DFT results

Calculations on interstitial H in amorphous In-Ga oxide (In:Ga = 1:2) (180-atom sample no. 1) with r2SCAN + transition-state theory (remark: a learned potential made the glass; the activation energy is too high, to judge by measurements) yield a common logarithm of the defect's effective diffusion coefficient in cm² s⁻¹, 100 °C, E_F = E_C, trapping at charge -1 included of -19.3, a common logarithm of the defect's effective diffusion coefficient in cm² s⁻¹, 200 °C, E_F = E_C, trapping at charge -1 included of -15.5, a common logarithm of the defect's effective diffusion coefficient in cm² s⁻¹, 300 °C, E_F = E_C, trapping at charge -1 included of -13.1 and a common logarithm of the defect's effective diffusion coefficient in cm² s⁻¹, 400 °C, E_F = E_C, trapping at charge -1 included of -11.3. With HSE06 (relaxed in HSE06) + transition-state theory with r2SCAN prefactors, we obtain for H at an interstitial site in a-Ga2O3 (N = 180 atoms, sample 6) (remark: a learned potential made the glass; the activation energy is too high, to judge by measurements) a common logarithm of the defect's effective diffusion coefficient in cm² s⁻¹, 100 °C, E_F = E_C, trapping at charge -1 included of -22.7, a common logarithm of the defect's effective diffusion coefficient in cm² s⁻¹, 200 °C, E_F = E_C, trapping at charge -1 included of -18.3, a common logarithm of the defect's effective diffusion coefficient in cm² s⁻¹, 300 °C, E_F = E_C, trapping at charge -1 included of -15.4 and a common logarithm of the defect's effective diffusion coefficient in cm² s⁻¹, 400 °C, E_F = E_C, trapping at charge -1 included of -13.3. Calculations on H_i in a-Ga-Zn-O (Ga:Zn = 1:2) (N = 156 atoms, sample 1) with r2SCAN + transition-state theory (remark: a learned potential made the glass; the activation energy is too high, to judge by measurements) yield a log10 of the defect diffusivity in cm²/s, charge +1, 100 °C of -17.0, a log10 of the defect diffusivity in cm²/s, charge +1, 200 °C of -13.7, a log10 of the defect diffusivity in cm²/s, charge +1, 300 °C of -11.6 and a log10 of the defect diffusivity in cm²/s, charge +1, 400 °C of -10.1. Calculations on H interstitial in amorphous In-Ga-Zn-O (In:Ga:Zn = 3:1:2) (sample mean) with HSE06 + transition-state theory with r2SCAN prefactors (remark: a learned potential made the glass; the activation energy is too high, to judge by measurements) yield a log10 of the defect diffusivity in cm²/s, charge +1, 100 °C of -17.6. With HSE06 + transition-state theory with r2SCAN prefactors, we obtain for H_i in a-In-W-O (In:W = 14:1) (sample mean) (remark: a learned potential made the glass; the activation energy is too high, to judge by measurements on In-Ga-Zn oxides) a log10 of the defect diffusivity in cm²/s, charge +1, 100 °C of -18.2, a log10 of the defect diffusivity in cm²/s, charge +1, 200 °C of -14.7, a log10 of the defect diffusivity in cm²/s, charge +1, 300 °C of -12.4 and a log10 of the defect diffusivity in cm²/s, charge +1, 400 °C of -10.8. Calculations on oxygen vacancy (V_O) in amorphous InGaZnO4 quenched at 3 K/ps (N = 168 atoms, sample 2) with HISS + transition-state theory with r2SCAN prefactors (remark: a learned potential made the glass; not checked against measurements; corrected for the glass's own relaxation) yield a common logarithm of the defect's effective diffusion coefficient in cm² s⁻¹, 100 °C, E_F = E_C, trapping at charge 0 included of -23.8. Calculations on H interstitial in amorphous In-Sn-Zn-O (In:Sn:Zn = 4:1:1) (N = 150 atoms, sample 3) with DD-PBE0 + transition-state theory with r2SCAN prefactors (remark: a learned potential made the glass; the activation energy is too high, to judge by measurements on In-Ga-Zn oxides) yield a log10 of the defect diffusivity in cm²/s, charge +1, 100 °C of -17.5, a log10 of the defect diffusivity in cm²/s, charge +1, 200 °C of -13.9, a log10 of the defect diffusivity in cm²/s, charge +1, 300 °C of -11.7 and a log10 of the defect diffusivity in cm²/s, charge +1, 400 °C of -10.1. Calculations on H_i in a-In-Mg-O (In:Mg = 5:1) (N = 145 atoms, sample 3) with HISS + transition-state theory with r2SCAN prefactors (remark: a learned potential made the glass; the activation energy is too high, to judge by measurements on In-Ga-Zn oxides) yield a log10 of the defect diffusivity in cm²/s, charge +1, 100 °C of -20.7, a log10 of the defect diffusivity in cm²/s, charge +1, 200 °C of -16.6, a log10 of the defect diffusivity in cm²/s, charge +1, 300 °C of -13.9 and a log10 of the defect diffusivity in cm²/s, charge +1, 400 °C of -11.9. With r2SCAN + transition-state theory, we obtain for H_i in a-In-Ga-O (In:Ga = 2:1) (sample mean) (remark: a learned potential made the glass; the activation energy is too high, to judge by measurements) a log10 of the defect diffusivity in cm²/s, charge +1, 100 °C of -18.5 and a log10 of the defect diffusivity in cm²/s, charge +1, 200 °C of -14.9. With HISS + transition-state theory with r2SCAN prefactors, we obtain for H_i in a-Sn-Zn-O (Sn:Zn = 1:2) (N = 154 atoms, sample 5) (remark: a learned potential made the glass; the activation energy is too high, to judge by measurements on In-Ga-Zn oxides) a log10 of the defect diffusivity in cm²/s, charge +1, 100 °C of -16.1, a log10 of the defect diffusivity in cm²/s, charge +1, 200 °C of -13.0, a log10 of the defect diffusivity in cm²/s, charge +1, 300 °C of -11.0 and a log10 of the defect diffusivity in cm²/s, charge +1, 400 °C of -9.6. Calculations on interstitial H in amorphous In-Si-Zn oxide (In:Si:Zn = 3:1:2) (145-atom sample no. 5) with DD-PBE0 + transition-state theory with r2SCAN prefactors (remark: a learned potential made the glass; the activation energy is too high, to judge by measurements on In-Ga-Zn oxides) yield a log10 of the defect diffusivity in cm²/s, charge +1, 100 °C of -17.3, a log10 of the defect diffusivity in cm²/s, charge +1, 200 °C of -13.9, a log10 of the defect diffusivity in cm²/s, charge +1, 300 °C of -11.7 and a log10 of the defect diffusivity in cm²/s, charge +1, 400 °C of -10.2. With r2SCAN + transition-state theory, we obtain for interstitial H in amorphous In-Ge oxide (In:Ge = 5:1) (155-atom sample no. 3) (remark: a learned potential made the glass; the activation energy is too high, to judge by measurements on In-Ga-Zn oxides) a log10 of the defect diffusivity in cm²/s, charge +1, 100 °C of -16.6, a log10 of the defect diffusivity in cm²/s, charge +1, 200 °C of -13.4, a log10 of the defect diffusivity in cm²/s, charge +1, 300 °C of -11.3 and a log10 of the defect diffusivity in cm²/s, charge +1, 400 °C of -9.8. Calculations on interstitial H in amorphous In-Ga oxide (In:Ga = 1:5) (180-atom sample no. 2) with HSE06 (relaxed in HSE06) + transition-state theory with r2SCAN prefactors (remark: a learned potential made the glass; the activation energy is too high, to judge by measurements) yield a common logarithm of the defect's effective diffusion coefficient in cm² s⁻¹, 100 °C, E_F = E_C, trapping at charge -1 included of -19.1, a common logarithm of the defect's effective diffusion coefficient in cm² s⁻¹, 200 °C, E_F = E_C, trapping at charge -1 included of -15.4, a common logarithm of the defect's effective diffusion coefficient in cm² s⁻¹, 300 °C, E_F = E_C, trapping at charge -1 included of -13.0 and a common logarithm of the defect's effective diffusion coefficient in cm² s⁻¹, 400 °C, E_F = E_C, trapping at charge -1 included of -11.3. With HSE06 + transition-state theory with r2SCAN prefactors, we obtain for interstitial H in amorphous Sn-Zn oxide (Sn:Zn = 1:1) (155-atom sample no. 3) (remark: a learned potential made the glass; the activation energy is too high, to judge by measurements on In-Ga-Zn oxides) a log10 of the defect diffusivity in cm²/s, charge +1, 100 °C of -16.0, a log10 of the defect diffusivity in cm²/s, charge +1, 200 °C of -13.0, a log10 of the defect diffusivity in cm²/s, charge +1, 300 °C of -11.2 and a log10 of the defect diffusivity in cm²/s, charge +1, 400 °C of -9.9. With DD-PBE0 + transition-state theory with r2SCAN prefactors, we obtain for H interstitial in amorphous In-Ga-Zn-O (In:Ga:Zn = 1:2:1) (N = 171 atoms, sample 6) (remark: a learned potential made the glass; the activation energy is too high, to judge by measurements) a log10 of the defect diffusivity in cm²/s, charge +1, 100 °C of -14.2, a log10 of the defect diffusivity in cm²/s, charge +1, 200 °C of -11.7, a log10 of the defect diffusivity in cm²/s, charge +1, 300 °C of -10.2 and a log10 of the defect diffusivity in cm²/s, charge +1, 400 °C of -9.1. Calculations on V_O defect in amorphous In-Ga-Zn oxide, In/Ga/Zn = 1/3/6 (N = 154 atoms, sample 8) with HISS + transition-state theory with r2SCAN prefactors (remark: a learned potential made the glass; not checked against measurements) yield a log10 of the defect diffusivity in cm²/s, charge +2, 100 °C of -15.5, a log10 of the defect diffusivity in cm²/s, charge +2, 200 °C of -12.5, a log10 of the defect diffusivity in cm²/s, charge +2, 300 °C of -10.7 and a log10 of the defect diffusivity in cm²/s, charge +2, 400 °C of -9.4. Calculations on interstitial H in amorphous In2O3 (in cells of 150 atoms) (sample mean) with HSE06 + transition-state theory with r2SCAN prefactors (remark: a learned potential made the glass; the activation energy is too high, to judge by measurements on In-Ga-Zn oxides) yield a common logarithm of the defect's effective diffusion coefficient in cm² s⁻¹, 100 °C, E_F = E_C, trapping at charge -1 included of -18.5, a common logarithm of the defect's effective diffusion coefficient in cm² s⁻¹, 200 °C, E_F = E_C, trapping at charge -1 included of -14.8, a common logarithm of the defect's effective diffusion coefficient in cm² s⁻¹, 300 °C, E_F = E_C, trapping at charge -1 included of -12.5 and a common logarithm of the defect's effective diffusion coefficient in cm² s⁻¹, 400 °C, E_F = E_C, trapping at charge -1 included of -10.8. With HSE06 (relaxed in HSE06) + transition-state theory with r2SCAN prefactors, we obtain for interstitial H in amorphous In-Ga-Zn oxide (In:Ga:Zn = 1:1:4) (mean over samples) (remark: a learned potential made the glass; the activation energy is too high, to judge by measurements) a log10 of the defect diffusivity in cm²/s, charge +1, 100 °C of -16.4 and a log10 of the defect diffusivity in cm²/s, charge +1, 200 °C of -13.2. With HSE06 (relaxed in HSE06) + transition-state theory with r2SCAN prefactors, we obtain for V_O defect in amorphous Ga-Zn oxide, Ga/Zn = 1/5 (N = 150 atoms, sample 1) (remark: a learned potential made the glass; not checked against measurements) a log10 of the defect diffusivity in cm²/s, charge +2, 100 °C of -20.8, a log10 of the defect diffusivity in cm²/s, charge +2, 200 °C of -16.7, a log10 of the defect diffusivity in cm²/s, charge +2, 300 °C of -14.0 and a log10 of the defect diffusivity in cm²/s, charge +2, 400 °C of -12.2.